calcium selenite (CaSeO3) in #14 by DFT-r2SCAN -> mean net atomic charge of Ca from Bader analysis 1.65 e, mean net atomic charge of Se from Bader analysis 2.03 e, mean net atomic charge of O from Bader analysis -1.23 e
C16H14Br2CuN2O4 in C2/c by r2SCAN+rVV10 -> mean net atomic charge of N from Bader analysis -0.70 e, mean net atomic charge of H from Bader analysis 0.06 e, mean net atomic charge of Cu from Bader analysis 1.18 e, mean net atomic charge of C from Bader analysis 0.21 e, mean net atomic charge of O from Bader analysis -0.96 e, mean net atomic charge of Br from Bader analysis -0.11 e